With PBEsol, with HSE06's band energies, we obtain for rhombohedral In$_2$S$_3$ (indium sulfide) (No. 167) a product of the electron mobility and the 3/2 power of the relative DOS effective mass of 34 cm² V⁻¹ s⁻¹ and a μ$_n$ (∥ c) of 890 cm² V⁻¹ s⁻¹. Calculations on trigonal BaBi$_2$O$_6$ (barium bismuth oxide) (No. 162) with PBEsol, with HSE06's band energies yield a product of the electron mobility and the 3/2 power of the relative DOS effective mass of 16 cm² V⁻¹ s⁻¹ and a c-axis electron mobility (tetragonal, trigonal or hexagonal) of 34 cm² V⁻¹ s⁻¹. Calculations on AgI (P63mc) with PBEsol, with HSE06's band energies yield a product of the electron mobility and the 3/2 power of the relative DOS effective mass of 16 cm² V⁻¹ s⁻¹ and a c-axis electron mobility (tetragonal, trigonal or hexagonal) of 180 cm² V⁻¹ s⁻¹. With PBEsol, with HSE06's band energies, we obtain for 4H-SiC a product of the electron mobility and the 3/2 power of the relative DOS effective mass of 820 cm² V⁻¹ s⁻¹ and a μ$_n$ (∥ c) of 1400 cm² V⁻¹ s⁻¹.